Computed values

1. CaTeO4 (P2/c), on the lattice of CaWO4: DFT-r2SCAN minimum optical phonon frequency ω_min at the Γ point (imaginary modes negative) 84.52 1/cm, one-third of the trace of the high-frequency dielectric tensor 3.541, directionally averaged long-wavelength refractive index 1.882
2. rhombohedral Ga5N4P (R3m): PET-MAD-S 1.6 (machine-learned potential) mean atomic volume 13 Å^3/atom
3. POCl (P4/nmm): SCAN+rVV10 calculated smallest valence-to-conduction band gap at the same k-point 1.856 eV
4. cubic Hf4P (Pm-3m): DFT-PBEsol bulk modulus K 124 GPa
5. CrB3 (R-3m): DFT-r2SCAN (remark: doubtful: the average over energy may be far from the value at the Fermi level itself, and can even change the other way) density of states within about 0.2 eV of the Fermi energy 0.156 states/eV per atom
6. monoclinic NaLiH4O2BrI (Pm), under 4 GPa pressure: DFT-PBEsol mean atomic volume 13 Å^3/atom
7. orthorhombic W2IrPt (Cmmm): optB88-vdW formation energy from the elements -0.2 eV/atom
8. monoclinic Ru4Al7In5 (Cm): DFT-HSE06 calculated band gap 0.0 eV
9. tetragonal RhNi (P4/mmm): DFT-r2SCAN density of states within about 0.2 eV of the Fermi energy 1.467 states/eV per atom, average band velocity magnitude at E_F 3.454 10⁵ m/s, isotropically averaged Drude plasma energy 7.468 eV, intraband plasma energy for polarisation parallel to the basal plane 7.575 eV, bare c-axis plasma frequency ω_p,c 7.249 eV, ⟨ρλ⟩ (orientational average) 4.227 10⁻¹⁶ Ω m²
10. rhombohedral Hf2V3Cr (R-3m): DFT-r2SCAN mean atomic volume 16 Å^3/atom
11. tetragonal MgCdS2 (P-4m2): B3PW91 calculated smallest valence-to-conduction band gap at the same k-point 3.317 eV
12. tetragonal SrMgPdSi2 (I-4m2): DFT-HSE06 mean atomic volume 20 Å^3/atom